DFT results

| Formula | Symmetry | Functional | Real dielectric function ε1(633 nm) | ε2 at 633 nm |
|---|---|---|---|---|
| AuSn2Se4 | Cc, no. 9 | r2SCAN+rVV10 | 7.5 | 7.1 |
| PdPtGa | Pnma, no. 62 | r2SCAN meta-GGA | -8.4 | 22 |
| CaIrGa | Imma | r2SCAN meta-GGA | -4.3 | 13 |
| Pt2Ag5Au4 | P2/m, no. 10 | r2SCAN meta-GGA | -9.6 | 17 |